Simulation summary

H⁻ production by DEA to gas-phase AlH(OH2) with Al(OH2) as the neutral fragment by ωB97M-V//ωB97X-D3(BJ) (remark: not checked against measurements; a structure keeps a stray imaginary mode) => thermochemical threshold at 0 K 2.41 eV
gas-phase DEA channel Cu(CO)3 + e⁻ → Cu(CO)2⁻ + CO by CCSD(T)//ωB97X-D3(BJ) (remark: not checked against measurements) => thermochemical threshold at 0 K 0.04 eV
gas-phase dissociative ionization e⁻ + Y(SMe)3 → Y(SMe)2⁺ + SMe + 2 e⁻ by B2GP-PLYP-D3(BJ)//ωB97X-D3(BJ) (remark: not checked against measurements) => thermochemical threshold at 0 K 9.66 eV
gas-phase ion-pair formation e⁻ + Sc(SiMe3)Cl2 → Sc(SiMe3)Cl⁺ (rearranged) + Cl⁻ + e⁻ by ωB97M-V//ωB97X-D3(BJ) (remark: not checked against measurements) => thermochemical threshold at 0 K 7.49 eV
the gas-phase dissociative electron attachment e⁻ + Ni(C2H4)(CO)3 → Ni(C2H4)(CO)2⁻ + CO by B2GP-PLYP-D3(BJ)//ωB97X-D3(BJ) (remark: not checked against measurements; the double hybrid and the other functionals disagree) => thermochemical threshold at 0 K 1.15 eV
gas-phase ion-pair formation e⁻ + W(iPr)F5 → WF5⁻ + iPr⁺ + e⁻ by ωB97M-V//ωB97X-D3(BJ) (remark: not checked against measurements) => thermochemical threshold at 0 K 6.67 eV
gas-phase dissociative ionization e⁻ + SiH(NEt2) → Si(NEt2)⁺ + H + 2 e⁻ by B2GP-PLYP-D3(BJ)//ωB97X-D3(BJ) (remark: not checked against measurements) => thermochemical threshold at 0 K 9.18 eV
the gas-phase dissociative ionization e⁻ + SiMe(CF3) → Si(CF3)⁺ (rearranged) + CH3 + 2 e⁻ by CCSD(T)//ωB97X-D3(BJ) (remark: not checked against measurements) => thermochemical threshold at 0 K 9.84 eV
gas-phase dissociative ionization e⁻ + SnEt2Cl → SnEt2⁺ + Cl + 2 e⁻ by r²SCAN-D4//ωB97X-D3(BJ) (remark: not checked against measurements) => thermochemical threshold at 0 K 10.50 eV
the gas-phase dissociative electron attachment e⁻ + Ru(allyl)(CO)2 → Ru(CO)2⁻ + allyl by ωB97M-V//ωB97X-D3(BJ) (remark: not checked against measurements) => thermochemical threshold at 0 K 2.05 eV
dissociative electron attachment to gas-phase MoF5(OH) yielding MoF4(OH)⁻ + F by PBE0-D3(BJ)//ωB97X-D3(BJ) (remark: not checked against measurements) => thermochemical threshold at 0 K 0.56 eV
the gas-phase dissociative ionization e⁻ + Ti(MeCp)I3 → TiI3⁺ + MeCp + 2 e⁻ by B2GP-PLYP-D3(BJ)//ωB97X-D3(BJ) (remark: not checked against measurements) => thermochemical threshold at 0 K 11.62 eV
H⁻ production by DEA to gas-phase SiH2Cl with SiHCl as the neutral fragment by ωB97M-V//ωB97X-D3(BJ) (remark: not checked against measurements) => thermochemical threshold at 0 K 1.61 eV
the gas-phase ion-pair formation e⁻ + AlH3(NMe3) → AlH3⁻ + NMe3⁺ + e⁻ by r²SCAN-D4//ωB97X-D3(BJ) (remark: not checked against measurements) => thermochemical threshold at 0 K 8.30 eV
electron-induced heterolytic cleavage NiHBr → NiH⁺ + Br⁻ in the gas phase by PBE0-D3(BJ)//ωB97X-D3(BJ) (remark: not checked against measurements) => thermochemical threshold at 0 K 8.18 eV
the gas-phase dissociative ionization e⁻ + AlHBr → AlH⁺ + Br + 2 e⁻ by r²SCAN-D4//ωB97X-D3(BJ) (remark: not checked against measurements) => thermochemical threshold at 0 K 11.36 eV
gas-phase dissociative electron attachment e⁻ + ZnMeBr → ZnBr + CH3⁻ by PBE0-D3(BJ)//ωB97X-D3(BJ) (remark: not checked against measurements) => thermochemical threshold at 0 K 3.11 eV
the gas-phase ion-pair formation e⁻ + MoI3 → MoI2⁺ + I⁻ + e⁻ by r²SCAN-D4//ωB97X-D3(BJ) (remark: not checked against measurements) => thermochemical threshold at 0 K 7.65 eV
the gas-phase dissociative ionization e⁻ + Hf(GeH3)Cl3 → Hf(GeH3)Cl2⁺ + Cl + 2 e⁻ by PBE0-D3(BJ)//ωB97X-D3(BJ) (remark: not checked against measurements) => thermochemical threshold at 0 K 12.69 eV
gas-phase dissociative electron attachment e⁻ + EtNH2 → NH2CH2CH2⁻ + H, parent molecule: ethylamine by r²SCAN-D4//ωB97X-D3(BJ) (remark: not checked against measurements) => thermochemical threshold at 0 K 4.00 eV
gas-phase dissociative electron attachment e⁻ + HfCl3(OtBu) → HfCl2(OtBu) + Cl⁻ by PBE0-D3(BJ)//ωB97X-D3(BJ) (remark: not checked against measurements) => thermochemical threshold at 0 K 1.74 eV
the gas-phase dissociative ionization e⁻ + Me2S2 → CH3SS⁺ + CH3 + 2 e⁻, parent molecule: dimethyl disulfide by CCSD(T)//ωB97X-D3(BJ) (remark: not checked against measurements) => thermochemical threshold at 0 K 11.04 eV
dissociative electron attachment to gas-phase BH2(NCO) yielding BH(NCO)⁻ + H by CCSD(T)//ωB97X-D3(BJ) (remark: not checked against measurements; a ground state's spin is unsure) => thermochemical threshold at 0 K 3.65 eV
gas-phase dissociative electron attachment e⁻ + Hf(OMe)4(AsH3) → Hf(OMe)3(AsH3) + OCH3⁻ by PBE0-D3(BJ)//ωB97X-D3(BJ) (remark: not checked against measurements) => thermochemical threshold at 0 K 3.41 eV
gas-phase dissociative electron attachment e⁻ + GaCl3(NMe3) → GaCl2(NMe3)⁻ + Cl by r²SCAN-D4//ωB97X-D3(BJ) (remark: not checked against measurements) => thermochemical threshold at 0 K 2.37 eV
the gas-phase dissociative electron attachment e⁻ + SnMe3(NMe2) → SnMe3⁻ + NMe2 by ωB97M-V//ωB97X-D3(BJ) (remark: not checked against measurements) => thermochemical threshold at 0 K 1.15 eV
gas-phase ion-pair formation e⁻ + Zn(NEtMe)2 → Zn(NEtMe)⁻ + NEtMe⁺ (rearranged) + e⁻ by PBE0-D3(BJ)//ωB97X-D3(BJ) (remark: not checked against measurements) => thermochemical threshold at 0 K 6.87 eV
gas-phase electron-impact ion-pair formation CH2FCH2F + e⁻ → CH2F⁺ + CH2F⁻ + e⁻, parent molecule: 1,2-difluoroethane by ωB97M-V//ωB97X-D3(BJ) (remark: not checked against measurements) => thermochemical threshold at 0 K 12.66 eV
reaction PH2(OH)(g) + e⁻ → PH(OH)⁺(g) + H(g) + 2e⁻ by B2GP-PLYP-D3(BJ)//ωB97X-D3(BJ) (remark: not checked against measurements) => thermochemical threshold at 0 K 11.46 eV
gas-phase dissociative electron attachment e⁻ + Mo(SiMe3)F5 → Mo(SiMe3)F4 + F⁻ by r²SCAN-D4//ωB97X-D3(BJ) (remark: not checked against measurements; the neutral has a lower form) => thermochemical threshold at 0 K 0.69 eV
electron ionization of gaseous Ni(CO)2(N2) with neutral loss of Ni(CO)2 to leave N2⁺ and 2 free electrons by r²SCAN-D4//ωB97X-D3(BJ) (remark: not checked against measurements) => thermochemical threshold at 0 K 16.44 eV
the gas-phase dissociative electron attachment e⁻ + SeCl(SH) → Se(SH) + Cl⁻ by PBE0-D3(BJ)//ωB97X-D3(BJ) (remark: not checked against measurements) => thermochemical threshold at 0 K -1.10 eV